Formula & Symmetry & Case & Method & Remark & Result \\
\hline
molybdenum indium gallium oxide (Mo2InGaO8) & Imm2, no. 44 & +1.5% shear strain between [001] and [010] & DFT (PBEsol) & - & mean density of states in a window of roughly ±0.4 eV centred on EF 0.379 states/eV per atom; spin polarization near the Fermi level 39.74 %; largest local magnetic moment (spin contribution) 0.552 μ_B; elastic strain energy 0.825 meV atom⁻¹; σ_shear 1.562 GPa \\
NbAs6O12 & R-3, no. 148 & - & DFT (r2SCAN) & - & mean density of states in a window of roughly ±0.4 eV centred on EF 0.240 states/eV per atom \\
titanium platinum selenide (Ti4PtSe10) & P-3m1, no. 164 & - & r2SCAN+D3(BJ) & - & mean density of states in a window of roughly ±0.4 eV centred on EF 0.293 states/eV per atom \\
intermetallic Nb11W & Immm, no. 71 & - & SOGGA & - & mean density of states in a window of roughly ±0.4 eV centred on EF 1.327 states/eV per atom \\
intermetallic Mn2Au10AlIn & I4/mmm, no. 139 & spins ferromagnetic & DFT (r2SCAN) & - & mean density of states in a window of roughly ±0.4 eV centred on EF 0.336 states/eV per atom; spin polarization near the Fermi level -13.90 %; largest local magnetic moment (spin contribution) 4.359 μ_B \\
Pd3Ni3Ag2AuSn6 & R3, no. 146 & +2% biaxial strain in the (10-10) plane & DFT (PBEsol) & - & mean density of states in a window of roughly ±0.4 eV centred on EF 0.361 states/eV per atom; elastic strain energy 7.698 meV atom⁻¹; mean in-plane normal stress in the tension-positive convention 3.326 GPa \\
intermetallic MnRuRhGa & R3m, no. 160 & - & DFT (PBEsol) & - & mean density of states in a window of roughly ±0.4 eV centred on EF 0.620 states/eV per atom; largest local magnetic moment (spin contribution) 3.126 μ_B \\
intermetallic Ir2AuCu21 & P2/m, no. 10 & - & DFT-LDA & - & mean density of states in a window of roughly ±0.4 eV centred on EF 0.451 states/eV per atom \\
tin tungsten sulfide (SnW2S8) & P-3m1, no. 164 & - & DFT-LDA & - & mean density of states in a window of roughly ±0.4 eV centred on EF 0.544 states/eV per atom \\
copper titanium oxide (Cu2TiO4) & Fd-3m, no. 227 & - & r2SCAN+rVV10 & - & mean density of states in a window of roughly ±0.4 eV centred on EF 0.589 states/eV per atom; spin polarization near the Fermi level -99.55 %; largest local magnetic moment (spin contribution) 0.654 μ_B \\
strontium palladium oxide (SrPd4O8) & R-3m, no. 166 & - & hybrid DFT (HSE06) & - & mean density of states in a window of roughly ±0.4 eV centred on EF 0.579 states/eV per atom \\
SnSi7C3Ge5 & R3m, no. 160 & - & r2SCAN+SOC & - & mean density of states in a window of roughly ±0.4 eV centred on EF 0.087 states/eV per atom \\
intermetallic Pd9NiAg2 & P4/mmm, no. 123 & - & WC & - & mean density of states in a window of roughly ±0.4 eV centred on EF 1.262 states/eV per atom; spin polarization near the Fermi level -20.30 % \\
AgCu2MnSe4 & Fmm2 & - & OFR2 & - & mean density of states in a window of roughly ±0.4 eV centred on EF 0.687 states/eV per atom; spin polarization near the Fermi level 26.66 %; largest local magnetic moment (spin contribution) 3.419 μ_B \\
Nb2Re2S5Te3 & P3m1 & - & rev-vdW-DF2 & - & mean density of states in a window of roughly ±0.4 eV centred on EF 0.736 states/eV per atom \\
intermetallic Ti2MnFe & Fm-3m, no. 225 & - & DFT (r2SCAN) & doubtful & mean density of states in a window of roughly ±0.4 eV centred on EF 0.720 states/eV per atom; spin polarization near the Fermi level -63.50 %; largest local magnetic moment (spin contribution) 1.158 μ_B; orbital moment m_orb of the most strongly magnetic element 0.023 μ_B \\
intermetallic ZrTiCo2 & P4/mmm, no. 123 & P4/mmm order with 67% unlike pairs & DFT (PBEsol) & - & mean density of states in a window of roughly ±0.4 eV centred on EF 1.153 states/eV per atom; spin polarization near the Fermi level 2.55 %; largest local magnetic moment (spin contribution) 0.597 μ_B; energy difference ΔE with respect to the Fm-3m ordered configuration -0.892 meV atom⁻¹ \\
chromium sulfide (Cr3S4) & R-3, no. 148 & at 2 GPa & rSCAN & - & mean density of states in a window of roughly ±0.4 eV centred on EF 0.623 states/eV per atom \\
Sc3CoAg2 & Cmmm & +1.2% biaxial strain in the (001) plane & r2SCAN+rVV10 & - & mean density of states in a window of roughly ±0.4 eV centred on EF 0.714 states/eV per atom; elastic strain energy 1.952 meV atom⁻¹; mean in-plane normal stress in the tension-positive convention 1.521 GPa \\
HfZr2Ni4Ge4 & Immm & -1% uniaxial strain along [100] & DFT (PBEsol) & - & mean density of states in a window of roughly ±0.4 eV centred on EF 0.437 states/eV per atom; elastic strain energy 1.035 meV atom⁻¹; σ (uniaxial, tension positive) -2.285 GPa \\
niobium zirconium tungsten carbide (NbZrW2C4) & P-1, no. 2 & - & r2SCAN+rVV10+SOC & - & mean density of states in a window of roughly ±0.4 eV centred on EF 0.360 states/eV per atom \\
Pb5Ge6C & P3m1, no. 156 & on the lattice of Sn5Ge6C & DFT-LDA & - & mean density of states in a window of roughly ±0.4 eV centred on EF 0.274 states/eV per atom \\
orthorhombic lanthanum copper oxide & - & +0.75% shear strain between [001] and [100] & AM05 & - & mean density of states in a window of roughly ±0.4 eV centred on EF 0.167 states/eV per atom \\
MnPd4Cu & P-1 & - & DFT (PBEsol) & - & mean density of states in a window of roughly ±0.4 eV centred on EF 0.825 states/eV per atom; largest local magnetic moment (spin contribution) 3.791 μ_B \\